r²SCAN with HSE06 band edges run on NiP3 on Ge(001) (remark: this method failed its lab check) finished: Schottky barrier to the conduction band = 0.36 eV, Schottky barrier to the valence band = 0.29 eV
DFT-r2SCAN run on germanium(110)–TaNi2 interface finished: specific interfacial energy = 0.94 J m-2
r²SCAN with HSE06's opening run on amorphous SiO2/largely crystalline HfO2 with a layer of Lu-Pm oxide containing 75% Lu and 25% Pm (remark: a learned potential made the glass; 4f levels left out) finished: calculated slab bandgap = 4.943 eV
r²SCAN with HSE06 band edges run on silicon(001)–dihafnium silicide interface, with segregated Ag (remark: this method failed its lab check) finished: Schottky barrier to the conduction band = 0.41 eV, Schottky barrier to the valence band = 0.70 eV
HSE06 + spin-orbit coupling run on junction between InGaP (43.75% In) and GaAsP (87.5% P), pseudomorphic on AlAs0.0625P0.9375(110) finished: barrier height for electrons going from the first layer to the second layer = 0.377 eV, barrier height for holes going from the first layer to the second layer = 0.131 eV, calculated Eg(first layer) = 1.636 eV, calculated Eg(second layer) = 2.144 eV
DFT-r2SCAN run on MoZr on amorphous HfO2 (remark: a learned potential made the glass) finished: work function of the separated electrode = 3.504 eV, ideal work of separation with unrelaxed surfaces = 3.089 J m-2
r²SCAN+rVV10 run on film of tetragonal Ti5Se4(100) on cubic scandium oxide (110) finished: shortest interfacial contact distance = 1.98 Å, interfacial dipole energy = 1.10 eV
r²SCAN+rVV10 with HSE06 band edges run on cubic ZrMo2(111) contact on monoclinic titanium trisulfide (10-1) (remark: this method failed a lab check: a barrier's change between two metals on one substrate) finished: Schottky barrier to the conduction band = 0.20 eV, Schottky barrier to the valence band = 0.89 eV
r²SCAN with HSE06's opening run on amorphous SiO2/largely crystalline HfO2 with a layer of Ba-Li oxide containing 50% Ba and 50% Li (remark: a learned potential made the glass) finished: calculated slab bandgap = 4.729 eV
DFT-r2SCAN run on crystalline ScWN2/zirconia, with 7 interfacial O atoms per nm² (remark: a learned potential made the glass) finished: work function of the separated electrode = 4.470 eV
r²SCAN with HSE06 band edges run on indium phosphide (001)–Re3B interface (remark: this method failed its lab check) finished: Schottky barrier to the conduction band = 0.44 eV, Schottky barrier to the valence band = 0.90 eV
r²SCAN with HSE06 band edges run on crystalline Ir3Au on amorphous ZrO2 (remark: a learned potential made the glass; doubtful) finished: Schottky barrier to the valence band = 2.824 eV